{"formula": "diffusion of the interstitial H along the coincidence interface of Al-terminated θ-CuAl2(001) with TiN(001)", "case": "matched at 1:4 surface cells, rotated by 0°, TiN strained by 0.3% and 0.3%", "xc": "r2SCAN", "remark": "this method missed its lab check; an idealized interface", "energy barrier to migration along [010] [eV]": 1.12, "energy barrier to migration along [-100] [eV]": 1.12, "excess migration barrier over bulk for the easiest direction [eV]": 1.03, "migration barrier in the easiest direction minus the bulk's, plus the segregation energy [eV]": 0.55}
{"formula": "the reaction Si3H8* → SiH3SiH2SiH2* + H* on Ni/Si-terminated NiSi(111) precovered with 2.6 PF3 per nm²", "case": "1.16 nm² cell", "xc": "RPBE//rev-vdW-DF2", "remark": "an adsorbed state may be short-lived; the reactant is unbound in this method, so this means little", "reaction barrier measured from the adsorbed reactant [eV]": 0.51}
{"formula": "Al(CH3CH(CH2)CH3)3 adsorbed on a (100)-oriented, aluminum-terminated RuAl substrate", "xc": "detailed balance with unit sticking on r2SCAN+rVV10//rev-vdW-DF2", "remark": "the same calculation in rev-vdW-DF2 missed its lab check on binding energies", "log10 k_des (s⁻¹) at 200 °C": 0.3, "log10 k_des (s⁻¹) at 300 °C": 3.6, "log10 k_des (s⁻¹) at 400 °C": 5.9}
{"formula": "F at an interstitial site in amorphous Ga-Zn oxide (Ga:Zn = 1:2 at. ratio)", "case": "site where it relaxes to a fluoride ion in the -1 charge state, d(F–Ga) = 1.92 Å, d(F–Zn) = 2.25, 2.31 Å, E_F = E_C, μ_F = ½E(F2)", "xc": "HISS", "remark": "a learned potential made the glass; not checked against measurements; one site in one model; includes a lasting rearrangement of the glass", "defect formation energy E^f[X^q] for q = -1 [eV]": -3.67}
{"formula": "a-InZnO (In:Zn = 5:1)", "case": "O atom (bonded to 3 In and 1 Zn; 3.10 Å from the defect) at an O vacancy holding one H (charge +1; as H on metal; the missing O was bonded to 1 In and 2 Zn; nearest metals Zn at 1.8 Å, Zn at 1.9 Å, In at 2.0 Å, In at 3.2 Å and In at 3.7 Å)", "xc": "r2SCAN", "remark": "not checked against measurements; a learned potential made the glass; without the cell's charged background, about 0.2 eV higher per unit of positive charge; with the core hole its sign may differ", "O 1s binding energy shift in the initial-state approximation, relative to the O mean in the pristine film [eV]": 0.10, "initial-state O 1s core-level binding energy shift relative to the same atom in the defect-free structure [eV]": -0.02}
{"formula": "bare Pd(111)", "case": "ordered monolayer of the carboxylic acid C9H18O2 (R-COOH → RCOO* + ½ H2, R = octyl), 3.81 molecules per nm², 1 per cell", "xc": "optB88-vdW on rev-vdW-DF2 geometries", "remark": "not checked against measurements; r2SCAN+rVV10's magnetism here may be an artefact", "monolayer formation energy per molecule from the uncoated substrate and the vapor (negative values favorable) [eV]": -1.29}
{"formula": "TiSi2", "sg": "Cmcm", "case": "free-standing 0.78 nm diameter [100] nanowire, 12 atoms per repeat, as Ti4Si8", "xc": "r2SCAN", "remark": "magnetic here, unlike the bulk, perhaps spuriously", "DOS at E_F [states/(eV atom)]": 0.346}
{"formula": "silicon-rich hydrogenated amorphous silicon nitride (SiN:H) with 13% H (modelled as Si52N56H16)", "case": "reaction Si-H + HBr → Si-Br + H2 of one molecule with one Si-H bond, at the bond with the lowest transition state found", "xc": "r2SCAN+rVV10", "remark": "barely checked against measurements; the glass is a bond-switching model; probably about 0.2 eV too low, to judge by coupled cluster on molecules; the molecule may have easier ways to react", "E_TS − E(lowest state of the molecule beside the bond) [eV]": 0.30}